HSE06 predicts that a Si dangling bond (backed by three Si) with added NH2 near the interface of SiO2 on Si0.75Ge0.25(001) strained to Si (0.8 Å deep in Si<sub>0.75</sub>Ge<sub>0.25</sub>, measured from interface 2) (remark: one site in one model; the site was built around H, so may be tight; a lower structure may be missing; its depth differs with its charge; not checked against measurements) has a ΔE<sub>pass</sub> vs. N<sub>2</sub> and H<sub>2</sub> molecules, Fermi level at the Si<sub>0.75</sub>Ge<sub>0.25</sub> midgap (exothermic < 0) of -1.95 eV and a reaction energy for defect + NH<sub>3</sub> → passivated defect + 1/2 H<sub>2</sub> (negative if exothermic), Fermi level at midgap of Si<sub>0.75</sub>Ge<sub>0.25</sub> of -0.84 eV. r²SCAN gives an In atom (with a share of the trapped electrons; neighbours O at 2.07, 2.16, 2.33 and 2.63 Å; nearest metal In at 2.94 Å; 2.13 Å from the defect) at interstitial H (charge -1; as a hydroxyl; nearest metals In at 2.1 Å, In at 2.4 Å, In at 2.4 Å, In at 2.7 Å and In at 2.8 Å) in In-Ga-O in the amorphous phase (In:Ga at. ratio 2:1) (remark: such values missed their lab check, which had only other elements; a learned potential made the glass; the structure isn't a minimum in HSE06; it may ionize in a larger cell; metals trap two of the electrons, and in HSE06 such forms are almost never as stable as charge +1; the sign means little, as η is near 1) a ¹¹⁵In quadrupolar coupling constant C_Q of 309 MHz and an asymmetry parameter η of the electric field gradient tensor of 0.85. HSE06 on r2SCAN geometries predicts that an In atom (bonded to 6 O; 3.58 Å from the defect) at an O vacancy (charge +2; the missing O was bonded to 4 In; nearest metals In at 1.8 Å, In at 2.4 Å, In at 2.9 Å, In at 3.0 Å and Zn at 3.2 Å) in In-Zn-O in the amorphous phase (In:Zn at. ratio 5:1) (remark: such values missed their lab check, which had only other elements; a learned potential made the glass) has a ¹¹⁵In quadrupolar coupling constant C_Q of -216 MHz. HSE06 gives a nearest-neighbor Hf<sub>Al</sub>–Si<sub>Al</sub> pair in theta-Al<sub>2</sub>O<sub>3</sub> in C2/m, no. 12 (charge -1, spin 1/2, on the Al site with 4 O at a mean 1.77 Å and the Al site with 6 O at a mean 1.93 Å, about Cs symmetry, nucleus: Al with 6 O at 1.78 to 1.98 Å, 3.08 Å from the atom with the most spin, mean of 2 alike) (remark: the isotropic part lacks core polarization) an isotropic hyperfine parameter a for ²⁷Al of 45.5 MHz and an axial part b of the aluminum-27 hyperfine interaction (A∥ = A<sub>iso</sub> + 2b) of 1.73 MHz. ωB97X-D3(BJ) gives gaseous W(CO)5(thf)⁺ (doublet, cation of: pentacarbonyl(tetrahydrofuran)tungsten) a shortest W–C bond length (central atom to ligand) of 2.048 Å, a longest center-to-ligand W–C distance of 2.100 Å, a central atom–ligand distance d(W–O) of 2.162 Å, a smallest carbon–tungsten–carbon angle of 85 deg, a max. bond angle C-W-C of 179 deg and a min ∠C-W-O of 90 deg. PBEsol predicts that the polar Pca2₁ phase of Hf<sub>0.5</sub>Zr<sub>0.5</sub>O<sub>2</sub> with 9.38 cat.% Sc and 9.38 cat.% P (cell relaxed to zero stress, single Hf<sub>13</sub>Zr<sub>13</sub>Sc<sub>3</sub>P<sub>3</sub>O<sub>64</sub> SQS, lowest-energy polarization inversion path found with no imposed uniformity, 32 f.u.) (remark: not checked against measurements; may be too low) has a ferroelectric switching barrier of 67.5 meV per formula unit. HISS predicts that an O vacancy near the interface of monoclinic HfO<sub>2</sub> with its (001) face on amorphous SiO<sub>2</sub> (0.5 Å into the monoclinic HfO2 from interface 2, total charge 0, reaction: the O vacancy + H2 → 2 H on its cations) (remark: one path at one site in one model; the start is hardly a minimum; not checked against measurements) has a relative energy of the initial state (zero: separated neutral site and H<sub>2</sub> gas molecule) of 1.45 eV. r²SCAN gives an O atom (bonded to 1 In and 3 Zn; 2.87 Å from the defect) at an O vacancy (charge +2; the missing O was bonded to 2 Ga and 1 Zn; nearest metals Ga at 2.0 Å, Zn at 2.5 Å, Zn at 3.1 Å, Ga at 3.2 Å and Zn at 3.4 Å) in a-In–Ga–Zn–O with cation ratio In:Ga:Zn = 1:3:6 (remark: such values missed their lab check; a learned potential made the glass; includes a lasting rearrangement of the glass) a nuclear quadrupole coupling constant C_Q of ¹⁷O of -1.86 MHz and an asymmetry parameter η of the electric field gradient tensor of 0.36. r2SCAN+rVV10 predicts that wurtzite AlN co-doped with 25% Mg and 25% Hf on the cation sublattice, with the dopants filling adjacent basal planes one after another (relaxed lattice, Al<sub>24</sub>Mg<sub>12</sub>Hf<sub>12</sub>N<sub>48</sub> simulation cell, single ferroelectric domain) (remark: this method missed its lab check) has a piezoelectric strain coefficient d<sub>33</sub> of 10.6 pm/V, a piezoelectric strain coefficient d<sub>31</sub> of -4.5 pm/V, a piezoelectric strain coefficient d<sub>15</sub> of -6.1 pm/V and a substrate-clamped piezoelectric response d33,f along c of 6.20 pm/V. r²SCAN gives a nearest-neighbor V<sub>O</sub>–V<sub>Zr</sub> pair in ZrSiO<sub>4</sub> in I4<sub>1</sub>/amd, no. 141 (charge 0, atom: Zr with 7 O at 1.97 to 2.24 Å, 3.7 Å from the defect) a ground-state partial charge on zirconium from Bader analysis of 2.73 e and a Δq<sub>Bader</sub>(Zr) relative to the pristine bulk of -0.02 e. PBEsol (partly with r2SCAN force constants) + T-matrix and Boltzmann transport predicts that In on Zn's site in zinc-blende ZnSe in F-43m (charge +1, no free-carrier scattering, 1e20 defects/cm³) (remark: the same calculation in r2SCAN missed its lab check on dopants that give free carriers; the defect's scattering is probably a little low) has a κ<sub>L</sub> reduction at 300 K of 12 % and an added lattice thermal resistivity Δ(1/κ<sub>L</sub>) at 300 K of 7.6 m K/kW. scalar-relativistic r2SCAN predicts that the lutetium–lead neutral-atom pair in isolation (Pb → Lu (at rest), vs. E<sub>lab</sub>, classical scattering on the repulsive part of V(r), lowest state found) (remark: not checked against measurements) has a stopping cross section due to elastic nuclear collisions at 218 eV of 640 eV Å², a stopping cross section due to elastic nuclear collisions at 655 eV of 1240 eV Å², a stopping cross section due to elastic nuclear collisions at 2184 eV of 2430 eV Å² and a stopping cross section due to elastic nuclear collisions at 6553 eV of 4270 eV Å². r2SCAN with a full core hole predicts that the O atom (of those within 4 Å) whose 1s level changes most at an O vacancy (charge 0) in a-In–Ga–Zn–O with cation ratio In:Ga:Zn = 2:3:1 (remark: such values missed their lab check; a learned potential made the glass; some sites may ionize in a larger cell; some sites include a lasting rearrangement of the glass) has a chemical shift of the O K-edge NEXAFS onset from the same atom's defect-free value, mean across 32 sites of -0.24 eV, a change in onset energy of an atom's O K-edge absorption on introducing the defect, lowest of 32 sites of -1.16 eV, a shift in the O K-edge onset energy relative to the same atom in the defect-free structure, highest value among 32 sites of 0.52 eV, a SD (1σ) of the shift in O K-edge XANES onset energy over 32 sites of 0.41 eV, an average defect-induced shift in the oxygen K-edge absorption onset over the 6 sites with 2 In and 1 Ga bonded neighbours, each referenced to the same atom without the defect of -0.39 eV and a ΔE<sub>onset</sub>(O K-edge), defect minus pristine at the same atom, mean of 3 sites bonded to 2 In, 1 Ga and 1 Zn of 0.21 eV. r2SCAN molecular dynamics gives the recoil ejection of ZnCl from the surface of OH-bearing amorphous InGaZnO<sub>4</sub> in reconstructed form, with HCl added at 5.2 per nm² (single trajectory, 4.243 eV kick to the whole ZnCl group along the outward normal (1 Zn-O and 2 Zn-Cl surface bonds, Zn 1.47 Å below the topmost atom), 1.16 nm² cell at 0 K, fragment taken as the kicked atoms with the ligands they carried, less any lost on the way) (remark: a learned potential made the glass) an E<sub>kin</sub>,n of the outgoing fragment at 19.3 fs of 3.52 eV, an E<sub>kin</sub>,n of the outgoing fragment at 40.3 fs of 2.38 eV, an E<sub>kin</sub>,n of the outgoing fragment at 65.8 fs of 1.31 eV, an E<sub>kin</sub>,n of the outgoing fragment at 106.3 fs of 0.66 eV, an E<sub>kin</sub>,n of the outgoing fragment at 154.3 fs of 0.34 eV and an E<sub>kin</sub>,n of the outgoing fragment at 223.3 fs of 0.29 eV. a mean-field microkinetic model on r2SCAN+rVV10//rev-vdW-DF2 (worse than guessing on published processes) gives thermal ALD of Mo on Mo(110) from MoCp2Cl2, then chd (doses: 10 Pa for 2 s then 100 Pa for 10 s, with 5 s purges, chd: 1,3-cyclohexadiene) (remark: this model missed its lab check; the precursor already loosens a ligand as it lands; the model has no sink for the precursor's carbon, so any that stays limits growth; no growth of Mo, with solid C favoured; that may be false, as this functional puts deposition too far uphill) a net Mo atom uptake per ALD cycle at 100 °C of 0.00 atoms/nm², a net Mo atom uptake per ALD cycle at 200 °C of 0.00 atoms/nm², a net Mo atom uptake per ALD cycle at 300 °C of 0.00 atoms/nm² and a net Mo atom uptake per ALD cycle at 400 °C of 0.00 atoms/nm². transition-state theory with Eckart tunneling on PW6B95-D3(BJ)//ωB97X-D3(BJ) gives the formation of Cu(C<sub>2</sub>H<sub>5</sub>)I<sub>2</sub> from CuI and CH<sub>3</sub>CH<sub>2</sub>I by gas-phase oxidative addition (remark: the same calculation in ωB97M-V missed its lab check on rates; needs a change of spin, so may be far slower; may be far slower at low pressure; a path in another spin may be far faster; backside and radical paths weren't searched) a log10 of the triplet-channel high-pressure limiting rate coefficient in cm³ molecule⁻¹ s⁻¹ at 100 °C of -36.9, a log10 of the triplet-channel high-pressure limiting rate coefficient in cm³ molecule⁻¹ s⁻¹ at 200 °C of -31.8, a log10 of the triplet-channel high-pressure limiting rate coefficient in cm³ molecule⁻¹ s⁻¹ at 300 °C of -28.5 and a log10 of the triplet-channel high-pressure limiting rate coefficient in cm³ molecule⁻¹ s⁻¹ at 400 °C of -26.2. r2SCAN+rVV10 predicts that cubic zinc-blende Al<sub>0.75</sub>Sc<sub>0.25</sub>N with 8.33% of the cations substituted by Mg and 8.33% by Ti (fully relaxed, single Al<sub>28</sub>Sc<sub>12</sub>Ti<sub>4</sub>Mg<sub>4</sub>N<sub>48</sub> SQS) has an effective number of nearest neighbors of Ti of 3.9, an average bond length of Ti of 1.923 Å, an effective number of nearest neighbors of N of 3.8 and an average bond length of N of 1.949 Å. G0W0@ωB97X-D3(BJ)//ωB97X-D3(BJ) predicts that gaseous HfF4(SMe2) (name: (dimethyl sulfide)tetrafluorohafnium) (remark: not checked against measurements) has an E<sub>B</sub> of occupied level 1 (numbered from the HOMO, degenerate levels grouped) of 10.6 eV, an E<sub>B</sub> of occupied level 2 (numbered from the HOMO, degenerate levels grouped) of 12.6 eV, an E<sub>B</sub> of occupied level 3 (numbered from the HOMO, degenerate levels grouped) of 14.0 eV, an E<sub>B</sub> of occupied level 4 (numbered from the HOMO, degenerate levels grouped) of 14.1 eV, an E<sub>B</sub> of occupied level 5 (numbered from the HOMO, degenerate levels grouped) of 14.5 eV and an E<sub>B</sub> of occupied level 6 (numbered from the HOMO, degenerate levels grouped) of 15.1 eV. LDA predicts that monoclinic HfO<sub>2</sub>, space group P21/c, with Sr on 6.25% and Ta on 12.5% of cation sites (fully relaxed, single Hf<sub>26</sub>Ta<sub>4</sub>Sr<sub>2</sub>O<sub>64</sub> SQS) (remark: not checked against measurements) has a relative energy with respect to the ferroelectric Pca2_1 phase of -58.6 meV per formula unit. HSE06 ΔSCF on r2SCAN+rVV10 geometries predicts that a C atom (in a molecule with no bond to the surface; bonded to 3 H and C; one of 4 alike) of intact adsorbed Hf(NEtMe)4 on β-Si<sub>3</sub>N<sub>4</sub> (0001) with surface densities of 6.0 nm⁻² for NH<sub>2</sub> and 6.0 nm⁻² for NH (θ = 0.67 nm⁻²) (remark: not checked against measurements) has a C 1s core-level shift vs. C bound to 3 H and another C in gas-phase TEMAH of -0.48 eV. r2SCAN+rVV10 predicts that the band of the O-H stretch of hydrogen-bonded OH bonded to Si (2 modes per cell) at the reacting site before the step Hf-O-H* + AlMe3 → Hf-O-AlMe2* + CH4 (earlier: HfCl4 binds at O-H and loses Cl as HCl, then H2O replaces the grafted group's Cl with OH, releasing HCl (three times)) on alpha-cristobalite SiO<sub>2</sub> (101) surface carrying 4.9 × 10¹⁴ single silanols/cm² (in-plane cell area of 1.6 nm²) (remark: not checked against measurements) has an out-of-plane IR intensity per cell of 450 km/mol. harmonic transition-state theory on RPBE//rev-vdW-DF2 predicts that the AlClI<sub>3</sub>* → AlClI<sub>2</sub>* + I* step on a η2-CuAl(001) slab with Al/Cu termination, Miller indices referred to axes b < c < a has a log10 of the rate constant of the forward reaction in s⁻¹ at 200 °C of 12.2, a log10 of the rate constant of the forward reaction in s⁻¹ at 300 °C of 12.2, a log10 of the rate constant of the forward reaction in s⁻¹ at 400 °C of 12.2 and a log10 of the backward rate constant in site⁻¹ s⁻¹ at 300 °C and unit coverages of 8.5. r2SCAN+rVV10 gives (0001)-oriented wurtzite Ga<sub>0.67</sub>Sc<sub>0.33</sub>N between short-circuited silicon-terminated CoSi<sub>2</sub>(111) electrodes (8 cation planes, ordered alloy, rarer cation in zigzag chains, CoSi<sub>2</sub> (fluorite structure) strained to fit, abrupt single-domain slab) (remark: not checked against measurements) a lower principal epitaxial strain of the electrode on the film (tensile positive) of -0.1 % and a principal strain ε<sub>max</sub> of the electrode constrained to the film lattice (negative if compressive) of -0.1 %. PBEsol ΔSCF on r2SCAN geometries gives a nearest-neighbor F<sub>O</sub>–Ga<sub>Zr</sub> pair in baddeleyite (ZrO<sub>2</sub>) (charge 0, on the O site with 3 Zr at 2.05 to 2.16 Å, atom: Ga with 5 O at 1.91 to 2.06 Å and 1 F at 2.32 Å, part of the defect) (remark: such values missed their lab check, which had only other elements) a Ga 2p XPS chemical shift vs. Ga on the Zr site (q = -1) of 0.37 eV.